We ran LDA on NaCrSe₂ [No. 166] (+0.75% uniaxial strain along [1-100]) (remark: doubtful) and found that its me* is 0.33 m_0. We ran LDA on MgSiAs2 [Pna21] and found that its me* is 0.38 m_0. We ran PBEsol on Li₄BaN₂ [No. 141] and found that its me* is 0.30 m_0. When WMo₃S₄Te₄ [No. 6] (+3% biaxial strain in the (001) plane) is calculated with MS2, the me* is 0.70 m_0. We ran optB86b-vdW on Ga₄Se₃S [No. 156] and found that its me* is 0.12 m_0. When In2GaAlS6 [P-6m2] is calculated with PBEsol, the me* is 0.09 m_0. We ran r2SCAN on SnSiO4 [C2] (at 2 GPa) and found that its me* is 0.57 m_0. When Ba₃ZrTi₂O₉ [No. 35] (+0.8% biaxial strain in the (100) plane) is calculated with r2SCAN, the me* is 0.71 m_0. When a freestanding sheet of CrOCl is calculated with PBE+U, the me* is 1.09 m_0. When ScH₂F [No. 123] is calculated with PBEsol, the me* is 0.94 m_0. When Al₄TeSeS₂ [No. 156] (+3% uniaxial strain along [11-20]) is calculated with PBE+D3(BJ) (remark: doubtful: the gap is so narrow that the bands may be inverted), the me* is 0.57 m_0. When B₆N₅P [No. 8] is calculated with r2SCAN+D3(BJ)-ATM, the me* is 0.44 m_0. We ran PBE on CaPbHf₂O₆ [No. 123] (remark: doubtful) and found that its me* is 0.67 m_0. When GaAl₂N₃ [No. 71] (+1.6% uniaxial strain along [100], other dimensions held) is calculated with PBEsol+D3(BJ), the me* is 0.37 m_0. When a freestanding sheet of MoW₃S₂Se₆ (+2% biaxial strain in its plane) is calculated with GFN1-xTB (tight binding), the me* is 0.46 m_0. We ran PBEsol+D3 on MgCdSn₂O₆ [No. 146] (+1.5% biaxial strain in the (10-10) plane) and found that its me* is 0.21 m_0. When Mg₃ZnSi₂O₈ [No. 166] is calculated with PBEsol, the me* is 0.35 m_0. We ran PBE on NaLiTaNbO₆ [No. 146] (+2.4% uniaxial strain along [0001]) (remark: doubtful) and found that its me* is 2.97 m_0. When NaSbF₆ [No. 225] is calculated with PBE, the me* is 0.94 m_0. When LaTaO₄ [No. 65] is calculated with SCAN, the me* is 0.79 m_0. We ran PBEsol on Li₄ZrS₃O [No. 36] and found that its me* is 1.72 m_0. We ran PBE+D3(BJ) on SnSeS [P1] (+0.5% biaxial strain in the (001) plane) and found that its me* is 0.31 m_0. When calcite-type AlBO₃ [No. 167] is calculated with PBE, the me* is 0.85 m_0. We ran LDA on ZnSnO2 [P4mm] and found that its me* is 0.47 m_0. We ran PBEsol+U on LiLaV2O7 [I-4m2] (+3% uniaxial strain along [110], other dimensions held) and found that its me* is 0.52 m_0. When double perovskite Ba₂YNbO₆ (-0.75% biaxial strain in the (001) plane) is calculated with r2SCAN (remark: doubtful), the me* is 0.70 m_0. We ran GLLB-SC on Ge₄SSe₃ [No. 6] and found that its me* is 0.26 m_0. We ran rev-vdW-DF2 on AlB₃N₄ [No. 6] (+2% uniaxial strain along [100], other dimensions held) and found that its me* is 0.75 m_0. We ran PBEsol on AlB₃N₂P₂ [No. 160] and found that its me* is 0.40 m_0. When Li₇NbO₆ [No. 146] is calculated with vdW-DF-cx, the me* is 2.60 m_0. We ran PBEsol on Li2AuCl3 [P-3m1] and found that its me* is 0.46 m_0. We ran AM05 on In₂Ga₂AlN₅ [No. 20] (+1% uniaxial strain along [010]) and found that its me* is 0.11 m_0.